Simulation summary

| Compound | Case | Functional | Remark | Initial-state chemical shift of the O 1s binding energy from its mean in the defect-free film [eV] | Defect-induced initial-state shift in the O 1s binding energy of the same atom [eV] |
|---|---|---|---|---|---|
| amorphous indium-gallium oxide (3:1 In:Ga) | O atom (bonded to 4 In; 2.78 Å from the defect) at interstitial H (charge -1; as a hydroxyl; nearest metals In at 2.6 Å, In at 2.8 Å, In at 2.8 Å, In at 2.9 Å and Ga at 3.0 Å) | r2SCAN | not checked against measurements; a learned potential made the glass; the structure isn't a minimum in HSE06; it may ionize in a larger cell; metals trap two of the electrons, and in HSE06 such forms are almost never as stable as charge +1; includes a lasting rearrangement of the glass; without the cell's charged background, about 0.2 eV higher per unit of positive charge; with the core hole its sign may differ | -0.09 | -0.26 |